Simulation summary

Formula  Space group  Case  Functional  Remark  Result
a-InGaZnO (In:Ga:Zn = 2:1:1)  -  O atom (bonded to 2 In, 1 Ga and 1 Zn; 2.78 Å from the defect) at an O vacancy (charge 0; the missing O was bonded to 1 In, 1 Ga and 1 Zn; nearest metals Ga at 1.5 Å, In at 1.9 Å, Zn at 2.5 Å, Ga at 3.4 Å and Zn at 3.5 Å)  HSE06 on r2SCAN geometries  such values missed their lab check; a learned potential made the glass; the sign means little, as η is near 1  ¹⁷O NMR quadrupolar coupling parameter C_Q 2.58 MHz
α-cristobalite SiO2(101) with 4.9 single silanols per nm²  -  reaction O-H* + MoOCl4 → O-MoOCl3* + HCl, 1.63 nm² cell, gas at 10 Pa  transition-state theory on r2SCAN+rVV10  not checked against measurements  −kB d ln k_des/d(1/T) of the gaseous product at 250 °C 0.44 eV; log10 A (s⁻¹) for desorption of the gaseous product at 250 °C 15.9; log10 of the rate coefficient for desorption of the gaseous product in s⁻¹ at 250 °C 11.7
clean Si(001)-2×1  -  reaction Ge2H6(g) → Ge2H5* + H* (dissociative adsorption; Ge2H5 goes to the Ge atom and H to the Si atom) at neighbouring atoms of two dimers in one row (bare Si and bare Ge), 2.36 nm² cell  r2SCAN+rVV10  -  ZPE contribution to the surface reaction barrier Ea, referenced to the adsorbed reactant -0.06 eV; zero-point energy correction to the transition-state energy relative to the separated reactants -0.05 eV; zero-point correction to E_ads before reaction 0.01 eV; zero-point vibrational energy (ZPVE) correction to the reaction energy of the product relative to the separated reactants 0.02 eV
hexagonal ruthenium (Ru)  P6_3/mmc  Pb substituting for Ru at the unstable stacking fault for 1/3[-12-10] slip on (10-10)  r2SCAN  -  lead Bader net charge at the nearest site to the fault plane 0.34 e; shortest interatomic distance from Pb at the site adjacent to the fault plane (closest site) 2.609 Å; Bader charge of Pb far from the fault 0.33 e; dNN(Pb) far from the fault 2.734 Å; relaxation volume at a bulk-like site far from the fault plane 8.4 Å^3